B on Si's site with added H near the interface of SiO2 on Si(001), 3.7 Å into the Si from interface 1
functional: HSE06
remark: one site in one model; not checked against measurements
binding energy (positive = bound) relative to interstitial H located 7.1 Å into the Si, with the Fermi level at the Si valence band maximum: 0.98 eV
binding energy with respect to the hydrogen interstitial 7.1 Å deep in the silicon (positive when bound) for a Fermi level in the middle of the silicon band gap: 0.98 eV
binding energy Eb vs. H_i located 7.1 Å into the Si (EF at the Si CBM, positive = bound): 0.31 eV